Calculated properties

Task: estimate the RPBE on r2SCAN geometries result for Cr impurity in tungsten hemicarbide [P-31m] (chemical-potential range limited by precipitation of the pure elements or by vacancies forming spontaneously, without other compounds as competing phases) (remark: the same calculation in r2SCAN missed its lab check).
Answer: activation energy for W-vacancy-mediated diffusion at equilibrium under W-rich conditions, referenced to the most stable site 3.75 eV and equilibrium activation energy for diffusion by the W vacancy mechanism, relative to its most stable site (C-rich limit) 3.70 eV